First-principles data

Compound; Symmetry; Theory; Remark; Heat of formation [eV atom⁻¹]; lab value
Si3GeSn2; P3m1; r²SCAN; -; 0.19; -
SnGeSeTe; R3m, No. 160; DFT-LDA; -; -0.22; -
β-SnSe; -; GGA-PBE; doubtful: it includes the strain energy of another functional's geometry; -0.43; formation enthalpy -0.49 eV/atom (β, 298 K)
W2MoReS8; Cm, No. 8; optB88-vdW; doubtful: it includes the strain energy of another functional's geometry; -0.93; -